Calculated properties

| formula | space group | case | theory | average electron effective mass [m₀] |
|---|---|---|---|---|
| CdZn3S2Te2 | P-4m2 | ε_biax = +1.6% in the (001) plane, all other strains zero | DFT-LDA | 0.09 |
| SrCaSn2O6 | Fm-3m | at a pressure of 7.5 GPa | GGA-PBE | 0.23 |